DFT results

cubic yttrium sesquioxide, Y vacancy defect, position 8a, x/a = 0, y/b = 0, z/c = 0 | r2SCAN with HSE06 band edges | 0–0 transition energy for electron capture starting from charge state -2 3.66 eV | Franck–Condon shift for electron capture at charge -2 1.13 eV | average vibrational quantum for electron capture by a centre of charge -2 49 meV | lower limit on the Huang–Rhys factor for electron capture by a center of charge -2 22.9 | classical energy barrier to non-radiative electron capture by the defect in charge state -2 1.42 eV | emission maximum assuming radiative electron capture by a center of charge -2 2.54 eV
orthorhombic CaSc2S4 (Pnma), (001) surface plane, outermost layer S, subsurface CaS, from the bulk band edges | DFT (r2SCAN) | ionization potential 5.95 eV
monoclinic HfAs2O7 (hafnium pyroarsenate) (P21/c), interstitial H atom, optimal growth conditions for forming the defect | r2SCAN with HSE06 band edges | defect formation energy E^f for a mid-gap Fermi level 0.64 eV
tetragonal Ba2Cu3AuSb4 (P-4m2), (001) surface plane, outermost layer a half layer of CuAu, subsurface Sb | DFT (r2SCAN) | outward displacement of the outermost Cu atoms relative to the slab centre -0.65 angstrom | outward displacement of the outermost Au atoms relative to the slab centre -0.57 angstrom
tetragonal Mg2Ir5GaB2 (P4/mbm), (110) surface plane, outermost layer a half layer of Ga, subsurface MgIr2 | DFT (r2SCAN) | half the trace of the surface stress tensor (tensile positive) 2.7 N/m
alpha-silver antimony disulfide (C2/c), Ag self-interstitial | hybrid DFT (HSE06) | (+/−) defect level above the top of the valence band 1.47 eV | (+/−) defect level below the bottom of the conduction band 0.65 eV
hexagonal YNi6Si4 (P-6m2), (0001) surface plane, outermost layer YNi3Si, subsurface Ni3Si3 | DFT (r2SCAN) | E_vac − E_F 4.02 eV
orthorhombic Bi3IrO7 (Cmcm) | DFT (r2SCAN) | total magnetic moment per atom 0.07 μB per atom
orthorhombic Ca4PdN2 (Cmcm), hole self-trapping | DFT (r2SCAN) (remark: no self-trapped carrier was found) | polaron binding energy 0.00 eV
Ta3Co3C (Fd-3m), Co and Ta on each other's sites, charge: 0 | DFT (r2SCAN) | close anti-site pair energy 1.18 eV
hexagonal CaIn2P2 (P63/mmc), (10-10) surface plane, outermost layer In (out of InP), subsurface P (out of InP) and Ca, from the bulk band edges | hybrid DFT (HSE06) | conduction band minimum below the vacuum level 1.97 eV
cubic MgZn3Se4 (P-43m), Al on the Zn site, optimal growth conditions for forming the defect | r2SCAN with HSE06 band edges | defect formation energy E^f for a mid-gap Fermi level -0.41 eV
In2S3 (R-3c), In on S's site, in the growth that favours it most | r2SCAN with HSE06 band edges | E_form at the VBM (q = +3) -2.19 eV
monoclinic Cs2GeSe3 (C2/m), (001) surface plane, outermost layer a half layer of Se, subsurface CsGe, from the bulk band edges | hybrid DFT (HSE06) | ionization potential 5.68 eV
rhombohedral Sc8CN3 (R-3m), (01-15) surface plane, outermost layer 2 Sc, subsurface 2 N | DFT (r2SCAN) | E_vac − E_F 3.30 eV
zeta-Fe2N-type vanadium hemicarbide, (111) surface plane, outermost layer V, subsurface V and V | DFT (r2SCAN) | half the trace of the surface stress tensor (tensile positive) 1.2 N/m
rhombohedral RbSmO2 (R-3m), Zr on the Sm site | hybrid DFT (HSE06) (remark: further charges may be stable; 4f levels left out) | (+/0) defect level above the top of the valence band 4.90 eV | (+/0) defect level below the bottom of the conduction band 0.03 eV
cubic ReAl12 (Im-3), (100) surface plane, outermost layer 4 Al, subsurface ReAl4 | DFT (r2SCAN) | half the trace of the surface stress tensor (tensile positive) 1.2 N/m
cubic MgTe (magnesium telluride) (F-43m), Mg–Te antisite pair, charge: 0 | r2SCAN+rVV10 | close anti-site pair energy 7.10 eV
Cu2HgSnTe2Se2 (C2), Al on Sn's site | hybrid DFT (HSE06) | (0/−) defect level above the top of the valence band 0.04 eV | (0/−) defect level below the bottom of the conduction band 0.33 eV
triclinic Ag3FeF8 (P1), (100) surface plane, outermost layer 4 F, subsurface Ag2Fe | DFT (r2SCAN) | E_vac − E_F 8.33 eV
triclinic Hf3TiO8 (P-1), (-112) surface plane, outermost layer 2 O, subsurface 3 O, from the bulk band edges | DFT (r2SCAN) | conduction band minimum below the vacuum level 3.91 eV
orthorhombic ScOCl (scandium oxide chloride) (Pmmn), Se on the Cl site | hybrid DFT (HSE06) (remark: further charges may be stable) | (3+/+) defect level above the top of the valence band 1.19 eV | (3+/+) defect level below the bottom of the conduction band 4.81 eV | (+/0) defect level above the top of the valence band 2.08 eV | (+/0) defect level below the bottom of the conduction band 3.91 eV | (0/−) defect level above the top of the valence band 3.15 eV | (0/−) defect level below the bottom of the conduction band 2.85 eV
α-quartz silicon(IV) oxide, oxygen–silicon divacancy | PBE0 (remark: v_O–v_Si(-4) may not be converged; v_Si(-4) may not be converged) | pairing energy (isolated defects minus complex) for Vac(O)⁰ + Vac(Si)⁴⁻ ⇌ (Vac(O)-Vac(Si))⁴⁻ 1.01 eV
La8SnBi5 (I-4), (001) surface, ending in half a plane of Sn over 2 La | r2SCAN+rVV10 | average surface formation energy 0.98 J/m² | half the trace of the mean surface stress tensor (tensile positive) 0.3 N/m
β-gallium sesquioxide (C2/m), S on the O site | DFT (r2SCAN) | (2+/0) defect level above the top of the valence band 0.64 eV
Mg2V4O9 (C2/c), (110) surface, ending in half a plane of Mg2O3 over V2O3 | DFT (r2SCAN) | γ_surf 1.55 J/m²
monoclinic Ba2SiTe4 (P21/m), (001) surface plane, outermost layer Ba, subsurface Te, from the bulk band edges | r2SCAN+rVV10 | ionization potential 3.98 eV
ZnO (zinc monoxide), complex of S on the O site and Sn on the Zn site | PBE0 | (2+/0) defect level above the top of the valence band 2.89 eV
In2Se2S (I41md), Mg on In's site, in the growth that favours it most | r2SCAN+rVV10 with HSE06 band edges (remark: further charges may be stable) | E_form at the VBM (q = +1) 1.69 eV | E_form at the VBM (q = 0) 1.39 eV | E_form at the VBM (q = -1) 2.13 eV
BaZn3V2O8(OH)2 (R-3m), Al on Zn's site | DD-RSH-CAM (remark: further charges may be stable; By its imaginary polar vibration the perfect crystal would distort at 0 K, and these numbers are for the undistorted form) | (+/0) defect level above the top of the valence band 3.92 eV | (+/0) defect level below the bottom of the conduction band 2.75 eV
bixbyite diindium trioxide (Ia-3), complex of Zn on the In site and an interstitial H atom | hybrid DFT (HSE06) | pairing energy (isolated defects minus complex) for Fermi level in the middle of the gap 0.86 eV | pairing energy (isolated defects minus complex) for Fermi level at the conduction band minimum 0.86 eV | pairing energy (isolated defects minus complex) for neutral pair from neutral constituents 2.65 eV